Simulation summary

| compound | space group | theory | Debye temperature from elastic constants [K] |
|---|---|---|---|
| ordered Al0.5In0.5N | P-4m2 | GGA-PBE | 538.2 |
| Al3As4P2Sb3 | Cm | MACE-MPA-0 (machine-learned potential) | 247.2 |
| CoNiAl2 | P4/mmm | PET-OMat-S (machine-learned potential) | 487.7 |
| AlInN3Y | Cm | SevenNet-0 (machine-learned potential) | 420.2 |